First-principles data

transition-state theory on rev-vdW-DF2//r2SCAN+rVV10 predicts that the reaction HfCl4 → HfCl3* + Cl* at a full inhibitor layer of aniline (bound by aniline → aniline*; 0.9 per nm²) on a-Al2O3 (F coverage: 7.2 nm⁻²) (in-plane cell area 1.11 nm², pressure of the gas 10 Pa) (remark: not checked against measurements; one patch of a glass that a learned potential made; the slab has a lower form; with estimated vibrations) has a log10(k/s⁻¹) from the adsorbed state at 250 °C of 10.9.
transition-state theory on rev-vdW-DF2//r2SCAN+rVV10 gives the reaction O-[C3H9Si]* + GaMe3 → O-GaMe2* + [C3H9Si]Me (GaMe3 = trimethylgallium) at a full inhibitor layer of (dimethylamino)trimethylsilane (bound by SiMe3(NMe2) + H* → SiC3H9* + C2H7N; 2.5 per nm²), less one molecule per cell, on amorphous HfO2 with 6.7 OH per nm² (1.19 nm² cell, gas at 10 Pa) (remark: not checked against measurements; one patch of a glass that a learned potential made; with estimated vibrations) a log10(k/s⁻¹) from the adsorbed state at 250 °C of -8.8.
transition-state theory on rev-vdW-DF2//r2SCAN+rVV10 gives the reaction [C4H9Si]H* + Ru(EtCp)2 → [C4H9Si]Ru(EtCp)* + EtCpH (Ru(EtCp)2 = bis(ethylcyclopentadienyl)ruthenium) at a full inhibitor layer of butylsilane (bound by SiH3(nBu) → SiC4H10* + H2; 6.3 per nm²) on clean Ru(0001) (in-plane cell area 1.57 nm², pressure of the gas 10 Pa) (remark: not checked against measurements; from a constrained structure, not a true saddle; the reference layer relaxed to a lower form; with estimated vibrations) a log10(k/s⁻¹) from the adsorbed state at 250 °C of -90.9.
transition-state theory on optB88-vdW//r2SCAN+rVV10 gives the reaction Si(OH)(OtBu)3 → Si(OH)(OtBu)2* + OtBu* (Si(OH)(OtBu)3 = tris(tert-butoxy)(hydroxy)silane) at a full inhibitor layer of aniline (bound by aniline → C6H6N* + ½ H2; 2.6 per nm²), less one molecule per cell, on clean Mo(110) (in-plane cell area 1.54 nm², pressure of the gas 10 Pa) (remark: not checked against measurements; with estimated vibrations) a log10(k/s⁻¹) from the adsorbed state at 250 °C of -14.1.
transition-state theory on rev-vdW-DF2//r2SCAN+rVV10 predicts that the reaction [C4H9S]* + MoCl5 → Cl* + [C4H9S]MoCl4 at a full inhibitor layer of butanethiol (bound by BuSH + NH2* → C4H9S* + NH3; 3.4 per nm²), less one molecule per cell, on Si(100)-(2×1) surface with one NH2 and one H per dimer and all NH2 groups aligned on one side of the row (in-plane cell area 1.18 nm², pressure of the gas 10 Pa) (remark: not checked against measurements; an unconfirmed saddle; with estimated vibrations) has a log10(k/s⁻¹) from the adsorbed state at 400 °C of 5.7.
transition-state theory on ωB97M-V//r2SCAN+rVV10 predicts that the reaction Ru(tmm)(CO)3 → Ru(tmm)(CO)2* + CO (Ru(tmm)(CO)3 = tricarbonyl(trimethylenemethane)ruthenium) at a full inhibitor layer of phenylphosphonic acid (bound by PhPO3H2 + OH* → PC6H6O3* + H2O; 3.4 per nm²) on a-SiO2 with a surface OH coverage of 4.1 per nm² (in-plane cell area 1.45 nm², pressure of the gas 10 Pa) (remark: not checked against measurements; from a constrained structure, not a true saddle; one patch of a glass that a learned potential made; the slab has a lower form; with estimated vibrations) has a log10(k/s⁻¹) from the adsorbed state at 250 °C of -43.2.
transition-state theory on rev-vdW-DF2//r2SCAN+rVV10 gives the reaction [C2H3O2]* + Ta(NMe2)5 → NMe2* + [C2H3O2]Ta(NMe2)4* (Ta(NMe2)5 = pentakis(dimethylamido)tantalum) at a full inhibitor layer of acetic acid (bound by AcOH → C2H3O2* + ½ H2; 5.2 per nm²), less one molecule per cell, on bare cubic TaN(100), distorted (1.54 nm² cell, gas at 10 Pa) (remark: not checked against measurements; from a constrained structure, not a true saddle; its electronic state is in doubt; the ideal slab's distortion is peculiar to this cell; with estimated vibrations) a log10(k/s⁻¹) from the adsorbed state at 250 °C of -20.5.
transition-state theory on rev-vdW-DF2//r2SCAN+rVV10 gives the reaction Ge-H* + Ru(EtCp)2 → Ge-Ru(EtCp)* + EtCpH (Ru(EtCp)2 = bis(ethylcyclopentadienyl)ruthenium) on Ge(100)-(2×1) with two H per dimer, one on each dimer atom (in-plane cell area 1.28 nm², pressure of the gas 10 Pa) (remark: this method missed its lab check on sticking probabilities; a lower path may exist; with estimated vibrations) a log10(k/s⁻¹) from the adsorbed state at 250 °C of -1.0.
transition-state theory on optB88-vdW//r2SCAN+rVV10 gives the reaction [C7H8N]* + MoO2Cl2 → Cl* + [C7H8N]MoO2Cl at a full inhibitor layer of p-toluidine (bound by toluidine → C7H8N* + ½ H2; 5.6 per nm²), less one molecule per cell, on bare TiN(100) (1.78 nm² cell, gas at 10 Pa) (remark: not checked against measurements; from a constrained structure, not a true saddle; the top may be a constrained point on the way into the layer; with estimated vibrations) a log10(k/s⁻¹) from the adsorbed state at 400 °C of -4.3.
transition-state theory on rev-vdW-DF2//r2SCAN+rVV10 gives the reaction MoCl5 → MoCl4* + Cl* at a full inhibitor layer of phenol (bound by phenol → C6H5O* + ½ H2; 2.7 per nm²) on clean W(110) (in-plane cell area 1.48 nm², pressure of the gas 10 Pa) (remark: not checked against measurements; a higher saddle may lie on the way; the inhibitors move aside, over an unknown barrier; with estimated vibrations) a log10(k/s⁻¹) from the adsorbed state at 400 °C of 3.4.
transition-state theory on optB88-vdW//r2SCAN+rVV10 predicts that the reaction C3H9Si* + H2O → C3H10OSi + H* at a full inhibitor layer of (dimethylamino)trimethylsilane (bound by SiMe3(NMe2) + H* → SiC3H9* + C2H7N; 2.8 per nm²) on wz-CoO(0001) with 5.7 bridging OH nm⁻², as a model of the native oxide on cobalt (in-plane cell area 1.40 nm², pressure of the gas 10 Pa) (remark: r2SCAN+rVV10 missed its lab check on layers' densities and losses; a higher saddle may lie on the way; a lower path may exist; includes a rearrangement of the surface; the saddle covers only part of the step; this method nearly closes the oxide's gap; with estimated vibrations) has a log10(k/s⁻¹) from the adsorbed state at 250 °C of 0.4.
transition-state theory on optB88-vdW//r2SCAN+rVV10 predicts that the reaction [C4H9S]* + Co(CO)3(NO) → [C4H9S]Co(CO)2(NO)* + CO at a full inhibitor layer of butanethiol (bound by BuSH → C4H9S* + ½ H2; 6.1 per nm²) on clean Cu(111) (in-plane cell area 1.48 nm², pressure of the gas 10 Pa) (remark: not checked against measurements; from a constrained structure, not a true saddle; with estimated vibrations) has a log10(k/s⁻¹) from the adsorbed state at 250 °C of -24.5.